First-principles data

r2SCAN+rVV10 gives Bi2CaMg2 in P-3m1, No. 164 an enthalpy of formation of -0.70 eV/atom.

r2SCAN meta-GGA predicts that a (203)-oriented surface of C3Hf2Ta in Pnma, No. 62 has a work function φ of 3.48 eV.